Calculations on the AlH2⁻ + PH3 channel of dissociative attachment to AlH2(PH3) in the gas phase with B2GP-PLYP-D3(BJ)//ωB97X-D3(BJ) (remark: not checked against measurements) yield a thermochemical threshold at 0 K of -0.35 eV.
With B2GP-PLYP-D3(BJ)//ωB97X-D3(BJ), we obtain for the gas-phase ion-pair formation e⁻ + GaHEt → GaH⁻ + C2H5⁺ + e⁻ (remark: not checked against measurements) a thermochemical threshold at 0 K of 9.31 eV.
With ωB97M-V//ωB97X-D3(BJ), we obtain for the gas-phase EI fragmentation SeOF3 + e⁻ → [SeF3]⁺ + O + 2e⁻ (remark: not checked against measurements) a thermochemical threshold at 0 K of 11.36 eV.
With PBE0-D3(BJ)//ωB97X-D3(BJ), we obtain for dissociative electron ionisation of an isolated GeFBr3 molecule giving neutral GeFBr2, Br⁺ and 2 outgoing electrons (remark: not checked against measurements) a thermochemical threshold at 0 K of 14.88 eV.
With B2GP-PLYP-D3(BJ)//ωB97X-D3(BJ), we obtain for the gas-phase dissociative electron attachment e⁻ + MoCp(NH2) → MoCp⁻ + NH2 (remark: not checked against measurements) a thermochemical threshold at 0 K of 3.47 eV.
Calculations on dissociative electron ionisation of an isolated SiF2Br2 molecule giving neutral SiF2Br, Br⁺ and 2 outgoing electrons with B2GP-PLYP-D3(BJ)//ωB97X-D3(BJ) (remark: not checked against measurements) yield a thermochemical threshold at 0 K of 15.70 eV.
Calculations on the polar dissociation of an isolated FeCl2(CO)3 molecule to FeCl2(CO)2⁻ and CO⁺ by electron impact with B2GP-PLYP-D3(BJ)//ωB97X-D3(BJ) (remark: not checked against measurements; a ground state's spin is unsure; spin-contaminated) yield a thermochemical threshold at 0 K of 11.60 eV.
With r²SCAN-D4//ωB97X-D3(BJ), we obtain for the gas-phase DEA channel TiH3(SH) + e⁻ → TiH3 + SH⁻ (remark: not checked against measurements) a thermochemical threshold at 0 K of 1.24 eV.
Calculations on the gas-phase ion-pair formation e⁻ + RhH(chd) → Rh(chd)⁺ + H⁻ + e⁻ (chd: 1,3-cyclohexadiene) with r²SCAN-D4//ωB97X-D3(BJ) (remark: not checked against measurements) yield a thermochemical threshold at 0 K of 8.15 eV.
Calculations on the gas-phase ion-pair formation e⁻ + ZnMe(NMe2) → ZnMe⁺ + NMe2⁻ + e⁻ with B2GP-PLYP-D3(BJ)//ωB97X-D3(BJ) (remark: not checked against measurements) yield a thermochemical threshold at 0 K of 9.75 eV.
With B2GP-PLYP-D3(BJ)//ωB97X-D3(BJ), we obtain for the gas-phase dissociative ionization e⁻ + WCl5(OMe2) → WCl4(OMe2)⁺ + Cl + 2 e⁻ (remark: not checked against measurements) a thermochemical threshold at 0 K of 10.17 eV.
Calculations on the gas-phase dissociative electron attachment e⁻ + SiCl(NMe2) → Si(NMe2) + Cl⁻ with r²SCAN-D4//ωB97X-D3(BJ) (remark: not checked against measurements) yield a thermochemical threshold at 0 K of 0.89 eV.
With ωB97M-V//ωB97X-D3(BJ), we obtain for the gas-phase dissociative ionization e⁻ + AlCl(NiPr2) → Al(NiPr2) + Cl⁺ + 2 e⁻ (remark: not checked against measurements) a thermochemical threshold at 0 K of 16.17 eV.
With CCSD(T)//ωB97X-D3(BJ), we obtain for the RhF(CO)2⁻ + CO channel of dissociative attachment to RhF(CO)3 in the gas phase (remark: not checked against measurements) a thermochemical threshold at 0 K of -0.79 eV.
With r²SCAN-D4//ωB97X-D3(BJ), we obtain for the gas-phase ion-pair formation e⁻ + AlCl3(NMe3) → AlCl2(NMe3)⁺ + Cl⁻ + e⁻ (remark: not checked against measurements) a thermochemical threshold at 0 K of 7.62 eV.
Calculations on the gas-phase dissociative electron attachment e⁻ + PH2Et → PHEt + H⁻ with CCSD(T)//ωB97X-D3(BJ) (remark: not checked against measurements) yield a thermochemical threshold at 0 K of 2.73 eV.
With CCSD(T)//ωB97X-D3(BJ), we obtain for the gas-phase dissociative electron attachment e⁻ + AsHMe → AsMe + H⁻ (remark: not checked against measurements) a thermochemical threshold at 0 K of 2.14 eV.
Calculations on PCl(NCO)⁻ formation by electron attachment to gas-phase PCl2(NCO) with loss of a neutral chlorine atom with B2GP-PLYP-D3(BJ)//ωB97X-D3(BJ) (remark: not checked against measurements) yield a thermochemical threshold at 0 K of 1.57 eV.
With B2GP-PLYP-D3(BJ)//ωB97X-D3(BJ), we obtain for the electron-induced dipolar dissociation of gaseous SnClI into I⁻ and SnCl⁺ (remark: not checked against measurements) a thermochemical threshold at 0 K of 6.98 eV.
With ωB97M-V//ωB97X-D3(BJ), we obtain for the gas-phase ion-pair formation e⁻ + Ta(NEt2)3 → Ta(NEt2)2⁺ (rearranged) + NEt2⁻ + e⁻ (remark: not checked against measurements; a ground state's spin is unsure; spin-contaminated) a thermochemical threshold at 0 K of 8.47 eV.
Calculations on the gas-phase dissociative ionization e⁻ + SiF4(NMe3) → SiF3(NMe3) + F⁺ + 2 e⁻ with r²SCAN-D4//ωB97X-D3(BJ) (remark: not checked against measurements) yield a thermochemical threshold at 0 K of 24.12 eV.
With r²SCAN-D4//ωB97X-D3(BJ), we obtain for the gas-phase dissociative ionization e⁻ + EtPO3H2 → PO(OH)2 + C2H5⁺ + 2 e⁻ (parent molecule: ethylphosphonic acid) (remark: not checked against measurements) a thermochemical threshold at 0 K of 11.77 eV.
Calculations on the gas-phase ion-pair formation e⁻ + Pt(acac)2 → Pt(acac)⁺ + acac⁻ + e⁻ (acac: acetylacetonato) with ωB97M-V//ωB97X-D3(BJ) (remark: not checked against measurements) yield a thermochemical threshold at 0 K of 9.09 eV.
Calculations on Re⁺ production in the gas phase through e⁻ + ReO → Re⁺ + O + 2e⁻ with CCSD(T)//ωB97X-D3(BJ) (remark: not checked against measurements; a large triples correction; a ground state's spin is unsure; lacks the spin-orbit correction) yield a thermochemical threshold at 0 K of 12.56 eV.